Computed values

Task: estimate the HSE06 on r2SCAN+rVV10 geometries result for monoclinic P21/c Hf0.5Zr0.5O2 co-doped with Y (3.12%) and Ta (3.12%) on the cation sublattice (zero external stress, random alloy modelled by one Hf15Zr15YTaO64 SQS) (remark: not checked against measurements).
Answer: calculated band gap Eg (counting any defect levels) 5.22 eV